First-principles data

formula & space group & case & theory & remark & result \\
\hline
otherwise hydrogen-covered silicon (110) face & - & band of the torsion of SiH bonded to Ge (mixed with the bend of H bonded to two Si; one mode per cell) at the reacting site after the step SiH2Cl* → SiH* + HCl(g) (at two bonded surface atoms (Ge-SiH2Cl and Ge-H)), 1.3 nm² per periodic cell & rev-vdW-DF2 & not checked against measurements; the product may have lower forms & per-cell infrared absorption intensity for light polarized normal to the surface 2.4 km/mol \\
Al(EtCp)I adsorbed on Al/Ir-terminated IrAl(110) & - & - & rev-vdW-DF2 & some starts fell apart, so it may be short-lived & closest Al(ads)–Ir(surf) contact 2.52 Å; d_min(Al_ads-Al_surf) 2.56 Å; closest C(ads)–Ir(surf) contact 2.21 Å; closest C(ads)–Al(surf) contact 2.33 Å; longest carbon-carbon bond length in the adsorbate 1.53 Å; Al–C bond length in the adsorbate 2.19 Å \\
In-doped rocksalt AlN with 33.3% of the cation sites substituted & - & relaxed lattice parameters and positions (zero stress), one Al32In16N48 SQS, no configurational averaging & r2SCAN+rVV10 & - & CN_eff(Al) 5.5; average bond distance of Al to its bonded neighbors 2.061 Å; CN_eff(In) 5.8; average bond distance of In to its bonded neighbors 2.228 Å; CN_eff(N) 5.4; average bond distance of N to its bonded neighbors 2.104 Å \\
B2 ScRh & Pm-3m, no. 221 & at the r2SCAN equilibrium geometry & r²SCAN & - & ⟨vF⟩ 7.33 ×10⁵ m/s \\
gaseous Si(SiH3)3 & - & name: tris(silyl)silicon & ωB97M-V//ωB97X-D3(BJ) & - & energy change on structural relaxation of the cation after vertical ionization -0.55 eV; ΔE for anion relaxation from the neutral equilibrium structure -0.79 eV \\
the reaction CH3CO* → CH3C* + O* on Ru(0001) & - & - & harmonic transition-state theory on optB88-vdW//rev-vdW-DF2 & the same calculation in rev-vdW-DF2 missed its lab check on barriers & decadic logarithm of the forward rate coefficient in s⁻¹ at 200 °C 3.6; decadic logarithm of the forward rate coefficient in s⁻¹ at 300 °C 5.1; decadic logarithm of the forward rate coefficient in s⁻¹ at 400 °C 6.1; log10 kb (s⁻¹ per site, unit coverages) at 300 °C -4.9 \\
isolated neutral C–V diatomic system & - & lowest electronic state found, relative to the separated-atom limit & scalar-relativistic MP2 & not checked against measurements; far from CCSD(T), as second order isn't enough & interaction energy at a separation of 1.4 Å -4.258 eV \\
α-GaN & - & pair made of a H interstitial and P at the N position (H_{i}–P_{N}), charge 0, spin 1/2, about Cs symmetry, nucleus: Ga with 3 N at 1.93 to 1.94 Å and 1 P at 2.27 Å, 3.95 Å from the atom with the most spin & HSE06 & this charge is never the stable one & ⁶⁹Ga nuclear quadrupole coupling eQV_zz/h 12.4 MHz; ηQ 0.11; integrated spin magnetization in the atom's Voronoi volume 0.131 electrons; PAW-sphere s spin population of the atom 0.036 electrons; local p-channel spin population (PAW-sphere projection) 0.073 electrons; d-projected spin magnetization within the atom's PAW sphere 0.008 electrons \\
gas-phase dissociative electron attachment e⁻ + SiHMe(OEt)2 → SiHMe(OEt)⁻ + OEt & - & - & PBE0-D3(BJ)//ωB97X-D3(BJ) & not checked against measurements; a structure keeps a stray imaginary mode & 0 K thermochemical threshold energy 3.84 eV \\
a-TiO2 with a surface OH coverage of 4.1 per nm² & - & reaction O-[C6H11]* + MoCl5 → O-MoCl4* + [C6H11]Cl at a full inhibitor layer of 3-hexyne (bound by hexyne + H* → C6H11*; 2.7 per nm²), 1.46 nm² supercell, gas pressure 10 Pa & transition-state theory on rev-vdW-DF2//r2SCAN+rVV10 & not checked against measurements; an unconfirmed saddle; one patch of a glass that a learned potential made; the separated products may be too high; with estimated vibrations & log10(r_net / s⁻¹) per site at 250 °C, competing reactions neglected -7.7; log10(r_net / s⁻¹) per site at 400 °C, competing reactions neglected -6.3; log10(r_net / s⁻¹) per site at 550 °C, competing reactions neglected -5.4 \\
Re on Ta's site in amorphous Ta2N & - & mean over sites & r²SCAN & a learned potential made the glass & electrons lost by Re according to Bader charge analysis 0.11 e; volume of the Bader basin of Re 17.3 Å3; atomic magnetic moment of Re 0.0 Bohr magnetons; minimum interatomic distance to Re 2.06 Å \\
an adlayer of NO on Mo(111) & - & 1.2 nm² cell & rev-vdW-DF2 & the surface itself rearranges; at best metastable in rev-vdW-DF2 & work function at a coverage of 11.6 per nm² 6.13 eV; Δq_Bader per adsorbate (mean, negative for electron gain) at 11.6 nm⁻² -1.01 e; work function at a coverage of 15.0 per nm² 6.06 eV; Δq_Bader per adsorbate (mean, negative for electron gain) at 15.0 nm⁻² -0.97 e \\